Computed values

Within one-shot HSE06 on r2SCAN+rVV10 orbitals and geometries, a free-standing (001)-cut slab of Pbca TiO2 (brookite) containing 6 layers of metal atoms (H2O adsorbed on both surfaces at 7 per 50 Å² each, indexed to lattice parameters 9.2, 5.4 and 5.1 Å) (remark: not checked against measurements; these methods wrongly put other TiO2 phases below rutile) is found to have a total energy referenced to the bulk P42/mnm rutile phase and isolated H2O molecules (T = 0 K) of -207.5 meV per cation and a total energy of the uncleaved crystal relative to that of bulk rutile (space group P42/mnm) of -42.7 meV per cation.